{"formula": "ordered LaCuAl0.5In0.5Ga2", "sg": "Pmm2", "case": "on the lattice of La2Au2AlInGa4", "xc": "r2SCAN meta-GGA", "mean nearest-neighbour (NN) spacing [Å]": 2.667, "average of the 5 shortest interatomic distances from the Cu site [Å]": 2.542}
{"formula": "KRuO3", "sg": "P21/c", "case": "+1% biaxial strain in the (001) plane, other dimensions held", "xc": "HSE06 hybrid DFT", "remark": "doubtful: two programs disagree under PBEsol", "calculated bandgap [eV]": 2.34}